{"compound": "the reaction CH2C(O)CHCHCHC* → CH2C(O)CCHCHC* + H* on Rh(211)", "method": "RPBE//rev-vdW-DF2", "remark": "not checked against measurements", "reaction energy E_rxn, non-interacting separate adsorbates [eV]": -0.03}
{"compound": "surface step C₂H₅* + O* → C₂H₄* + OH* on the (110) face of molybdenum", "method": "optB88-vdW//rev-vdW-DF2", "remark": "not checked against measurements", "reaction energy E_rxn, non-interacting separate adsorbates [eV]": 0.61}
{"compound": "reaction acac* + HI* → Hacac* + I* on Co(0001)", "system": "Hacac: acetylacetone (enol), acac: acetylacetonate", "method": "RPBE//rev-vdW-DF2", "remark": "not checked against measurements", "reaction energy E_rxn, non-interacting separate adsorbates [eV]": -1.39}
{"compound": "SiCl* + H* → HCl* + Si* on Ru(0001)", "method": "rev-vdW-DF2", "remark": "not checked against measurements", "reaction energy E_rxn, non-interacting separate adsorbates [eV]": 1.64}
{"compound": "bare W(110)", "system": "reaction [C4H3N]H* + HfCp(NMe2)3 → [C4H3N]Hf(C5H5)(NMe2)2* + HNMe2 (HfCp(NMe2)3 = (cyclopentadienyl)tris(dimethylamido)hafnium) at a full inhibitor layer of pyrrole (bound by pyrrole → C4H4N* + ½ H2; 4.7 per nm²), 1.48 nm² cell", "method": "rev-vdW-DF2//r2SCAN+rVV10", "remark": "not checked against measurements", "reaction energy from the separated reactants to the adsorbed products [eV]": 0.43, "ΔEr for non-interacting reactants going to non-interacting products [eV]": 0.52}
{"compound": "decomposition of chemisorbed or physisorbed SiFI to surface-bound SiF and I on Ni/Si-terminated NiSi(111)", "method": "RPBE//rev-vdW-DF2", "remark": "not checked against measurements; the surface itself rearranges; an adsorbate has partly split", "reaction energy E_rxn, non-interacting separate adsorbates [eV]": -0.84}
{"compound": "clean Si(001)-2×1", "system": "reaction 2 Bi (top layer) → Bi2(g) + a dimer vacancy (desorption of a group V dimer) at the two atoms of one dimer (bare Bi and bare Bi), 2.36 nm² cell", "method": "rev-vdW-DF2//r2SCAN+rVV10", "remark": "not checked against measurements; its electronic state is in doubt", "energy change of reaction, final state = separated products [eV]": 5.10}
{"compound": "MoO₂(NH₃)Cl* rearrangement to MoO₂(HCl)(NH₂)* over Mo/N-terminated β-Mo₂N(001)", "method": "RPBE//rev-vdW-DF2", "remark": "this method puts whole depositions too far uphill; a bond is so stretched that an adsorbate may be little more than its pieces", "reaction energy E_rxn, non-interacting separate adsorbates [eV]": 1.35}
{"compound": "step from Ti(CH₃)₂* + H* to Ti(CH₃)* + CH₄* on the C49-TiSi₂(021) slab terminated by silicon (axes chosen so that b > c > a)", "method": "RPBE//rev-vdW-DF2", "remark": "this method puts whole depositions too far uphill; a bond is so stretched that an adsorbate may be little more than its pieces", "reaction energy E_rxn, non-interacting separate adsorbates [eV]": -0.48}
{"compound": "amorphous Al₂O₃ surface bearing 7.2 OH groups per nm²", "system": "reaction OH* + Hhfac → hfac* + H2O (Hhfac = hexafluoroacetylacetone (enol)), surface cell area 1.11 nm²", "method": "r2SCAN+rVV10", "remark": "not checked against measurements; one patch of a glass that a learned potential made; the slab has a lower form", "reaction energy from the separated reactants to the adsorbed products [eV]": -1.49, "ΔEr for non-interacting reactants going to non-interacting products [eV]": -0.09, "product desorption energy [eV]": 1.39}
{"compound": "clean Si(001)-2x1 with its in-plane lattice constant changed by −3.0%", "system": "reaction As (second layer) + Si (top layer) → As (top layer) + Si (second layer) (direct exchange between the top two layers; the two bonded atoms swap places directly, with no adatom or vacancy to help), 2.22 nm² supercell", "method": "rev-vdW-DF2//r2SCAN+rVV10", "remark": "not checked against measurements; a bare dimer is flat rather than buckled in some state", "reaction energy [eV]": -0.93}
{"compound": "clean (001) surface of silicon with 2×1 periodicity", "system": "reaction SnCl2(g) → SnCl2* (addition to dangling bonds; the Sn atom bridges the two sites) at the two atoms of one dimer (bare Si and bare Si), 2.36 nm² supercell", "method": "HSE06-D3(BJ)//r2SCAN+rVV10", "remark": "not checked against measurements; other bonds change too", "reaction energy with the separated reactants as the zero of energy, to the product [eV]": -2.30}
{"compound": "reaction Al(hfac)(CH3)* → Al(CH3)* + hfac* on Cu(111)", "system": "hfac: hexafluoroacetylacetonate", "method": "RPBE//rev-vdW-DF2", "remark": "this method puts whole depositions too far uphill", "reaction energy E_rxn, non-interacting separate adsorbates [eV]": 1.73}
{"compound": "amorphous SiO₂ surface bearing 4.1 OH groups per nm²", "system": "reaction [C2F3O2]* + Hf(NMe2)4 → NMe2* + [C2F3O2]Hf(NMe2)3 (Hf(NMe2)4 = tetrakis(dimethylamido)hafnium) at a full inhibitor layer of CF3COOH (bound by CF3COOH + OH* → C2O2F3* + H2O; 3.4 per nm²), surface cell area 1.45 nm²", "method": "HSE06-D3(BJ)//r2SCAN+rVV10", "remark": "not checked against measurements; one patch of a glass that a learned potential made; the by-product is still bonded; the slab has a lower form", "energy of the byproduct-bound intermediate relative to the separated reactants [eV]": -0.74}
{"compound": "SiH* dissociation to H* + Si* over Si-terminated TaSi₂(101̄2)", "method": "RPBE//rev-vdW-DF2", "remark": "not checked against measurements", "reaction energy E_rxn, non-interacting separate adsorbates [eV]": 0.03}
{"compound": "elementary step Al(Me-AMD)I* → Al(Me-AMD)* + I* over the Al–Rh-terminated (110) surface of RhAl", "system": "Me-amd: N,N'-dimethylacetamidinate", "method": "r2SCAN+rVV10//rev-vdW-DF2", "remark": "this method puts whole depositions too far uphill; a pose with a barely broken bond is lower", "reaction energy E_rxn, non-interacting separate adsorbates [eV]": -0.44}
{"compound": "decomposition of chemisorbed or physisorbed CH₃CH to surface-bound CH₃C and H on Al/Ir-terminated IrAl(110)", "method": "rev-vdW-DF2", "remark": "not checked against measurements", "reaction energy E_rxn, non-interacting separate adsorbates [eV]": -0.49}
{"compound": "β-Si₃N₄(0001) surface with OH and NH densities of 6.0 and 6.0 nm⁻², respectively", "system": "reaction O-H* + Hf(MeCp)2Me2 → O-Hf(MeCp)2Me* + CH4 (Hf(MeCp)2Me2 = dimethylbis(methylcyclopentadienyl)hafnium), surface cell area 1.50 nm²", "method": "HSE06-D3(BJ)//r2SCAN+rVV10", "remark": "not checked against measurements; the slab has a lower form", "reaction energy from the separated reactants to the adsorbed products [eV]": -2.65, "ΔEr for non-interacting reactants going to non-interacting products [eV]": -2.48, "overall reaction energy, separated reactants to separated products (annealed surface) [eV]": -2.58, "product desorption energy [eV]": 0.17}
{"compound": "dissociation step *cyclo[C(CH₂CH₃)(SiCl)CHCHCHCH] → *EtC5H4 + *SiCl on Ni₂Si(100) (δ phase, Ni-terminated, axes b < a < c)", "method": "RPBE//rev-vdW-DF2", "remark": "not checked against measurements", "reaction energy E_rxn, non-interacting separate adsorbates [eV]": -0.50}
{"compound": "the reaction AlI* + H* → Al* + HI* on Al/Co-terminated CoAl(110)", "method": "rev-vdW-DF2", "remark": "this method puts whole depositions too far uphill", "reaction energy E_rxn, non-interacting separate adsorbates [eV]": 2.10}
{"compound": "bare TiN(100) surface", "system": "reaction Mo(PhEt)2 → C16H19Mo* + H* (by C-H scission, on the surface's metal atoms; Mo(PhEt)2 = bis(ethylbenzene)molybdenum) at a full inhibitor layer of ethanol (bound by EtOH → C2H5O* + ½ H2; 6.7 per nm²), surface cell area 1.78 nm²", "method": "rev-vdW-DF2//r2SCAN+rVV10", "remark": "not checked against measurements; other bonds change too", "reaction energy from the separated reactants to the adsorbed products [eV]": 2.11}
{"compound": "cleavage of oxygen from surface-bound CH₃O, with CH₃ and O both staying adsorbed, on NiSi₂(111) terminated by silicon", "method": "optB88-vdW//rev-vdW-DF2", "remark": "not checked against measurements", "reaction energy E_rxn, non-interacting separate adsorbates [eV]": -0.24}
{"compound": "fragmentation Ta(NH₃)Br₄(a) → TaBr₄(a) + NH₃(a) on (101̄1)-oriented ε-TaN with nitrogen termination", "method": "r2SCAN+rVV10//rev-vdW-DF2", "remark": "this method puts whole depositions too far uphill", "reaction energy E_rxn, non-interacting separate adsorbates [eV]": -1.01}
{"compound": "As₂Se₃ with an amorphous structure", "system": "reaction As-As + H2O → As-OH + H-As of one molecule with one As-As bond, on average for 3 bonds taken as representative", "method": "PBE0-D3(BJ) on r2SCAN+rVV10 geometries", "remark": "the same calculation in r2SCAN+rVV10 missed its lab check on reaction energies; a learned potential made the glass; many such bonds gave no path; at some sites the attacked bond doesn't fully break", "ΔrE relative to the infinitely separated molecule and glass, negative if exoergic [eV]": 1.01}